Q: What does LAK on r²SCAN geometries give for the F-43m SiGe host with antimony incorporated at 3.12% of the silicon lattice positions (7.3×10²⁰ cm⁻³) (ordered alloy phase, periodic dopants in the neutral charge state, undoped r2SCAN lattice vectors, spin-orbit effects omitted) (remark: the same calculation in HSE06 missed its lab check)?
A: The height of the Fermi level above the valence band top is 1.311 eV, the optical effective mass of electrons m*_opt is 0.383 mₑ and the unscreened plasma energy ħω_p is 1.62 eV.

Task: estimate the rev-vdW-DF2 result for the reaction Ni(iPr-dad)2(g) + Si2H6(g) → NiSi2(s) + 4 CH3C(CH2)NH2(g) + 2 C2H4(g) + H2(g) (iPr-dad: 1,4-diisopropyl-1,4-diazabutadiene) (remark: this method missed its lab check, putting depositions too far uphill).
Answer: ZPE-uncorrected reaction energy (electronic energies only) 0.38 eV, free energy change of the reaction at 200 °C, 1 bar of each gas -3.69 eV, free energy change of the reaction at 300 °C, 1 bar of each gas -4.53 eV and free energy change of the reaction at 400 °C, 1 bar of each gas -5.36 eV

Q: What does HSE give for phosphorus-for-sulfur substitution paired with a neighbouring sulfur vacancy within the same sulfur sublayer of free-standing 1L 2H-MoS2 (remark: such values missed their lab check)?
A: The (+/0) thermodynamic transition level above the valence band edge is -0.17 eV, the (+/0) thermodynamic transition level below the conduction band edge is 2.39 eV, the vacuum-aligned ε(+1/0) is -6.54 eV, the (0/-) thermodynamic transition level above the valence band edge is 0.83 eV, the (0/-) thermodynamic transition level below the conduction band edge is 1.39 eV and the vacuum-aligned ε(0/-1) is -5.55 eV.

Q: What does PBE0-D3(BJ)//ωB97X-D3(BJ) give for electron attachment to an isolated Os(OH)2 molecule with dissociation into neutral Os(OH) and the OH⁻ anion (remark: not checked against measurements; a ground state's spin is unsure)?
A: The thermochemical threshold at 0 K is 2.69 eV.

Q: What does LAK on r²SCAN geometries give for an O atom (bonded to 1 In and 2 Ga; 2.79 Å from the defect) at interstitial H (charge -1; as a hydroxyl; nearest metals Ga at 2.5 Å, In at 2.6 Å, Ga at 2.7 Å, In at 2.7 Å and In at 3.5 Å) in amorphous In-Ga oxide (In:Ga = 1:2) (remark: such values missed their lab check; a learned potential made the glass; metals trap two of the electrons, and in HSE06 such forms are almost never as stable as charge +1; includes a lasting rearrangement of the glass)?
A: The NQCC C_Q for ¹⁷O is 4.95 MHz.

Task: estimate the r²SCAN+rVV10 result for the reaction HBr(g) → HBr(surface, split or whole) on restructured bare (010) surface of β-Ga2O3 following adsorption of 10.2 molecules of HBr per square nanometer (1.37 nm² supercell) (remark: not checked against measurements; a rebuilt layer, which a real surface needn't reach).
Answer: integral reaction energy at this coverage, averaged from zero coverage -1.69 eV and average ΔE of reaction over the coverage range from 7.3 per nm² to the present coverage -0.82 eV

Q: What does HSE06 on r²SCAN+rVV10 geometries give for polar orthorhombic (Pca21) Hf0.5Zr0.5O2 with Ca on 3.12% of the cation sites and compensating vacancies on 1.56% of the O sites (in-plane lattice fixed to the polar phase's (001) plane at 0% biaxial strain, most stable orientation of this phase, one Zr16Hf15CaO63 special quasirandom structure) (remark: not checked against measurements)?
A: The E_HOMO − E_HOMO(polar Pca2_1 film), anion-aligned is 0.00 eV and the ΔE_CBM vs polar Pca21 film (anion alignment) is 0.00 eV.

Task: estimate the r²SCAN+rVV10 result for the band of the antisymmetric Si-O stretch of O bonded to two Si (one mode per cell) at the reacting site after the step O-H* + SiMe3(OEt) → O-SiMe3* + EtOH on a-SiO2 with 4.1 surface OH sites per nm² (1.5 nm² surface cell) (remark: not checked against measurements; one small patch, and a learned potential made the glass; the product may have lower forms).
Answer: IR intensity per cell from the dynamic dipole normal to the surface 150 km/mol